DFT results

| compound | case | functional | remark | result |
|---|---|---|---|---|
| initially clean rutile GeO2(110) with 0.9 O atoms per nm² each replaced by 2 F atoms | 1.07 nm² slab cell | r2SCAN+rVV10 | sensitive to the slab's thickness | mean Bader charge (added F bonded to 2 Ge) -0.73 e; mean F-Ge bond length (added F bonded to 2 Ge) 1.941 Å |
| aqueous cleavage of the Ga-O bond of Ga(OH)2(H2O)-OIn(OH)2(H2O) (a cluster model of an oxide of In, Ga, Zn or Sn, such as IGZO or ITO) by HF with H3O⁺ | 3 additional explicit water molecules, 1 M preassociated etchant, incoming ligand binds to the metal first | ωB97M-V/C-PCM//B3LYP-D4 | this method missed its lab check; the metal has fewer neighbors than in many solids, so may react far more easily than its film; the metal may hold too few waters; ωB97M-V's barriers on metals are below measured ones; forms with a further bridge, which can be much lower, were left out | Gibbs energy barrier at 25 °C (largest rise from the reactants or any minimum reached first) 37.5 kJ/mol; log10 of the Eyring rate per bond in s⁻¹ (25 °C, 1 mol/L of preassociated etchant) 6.2 |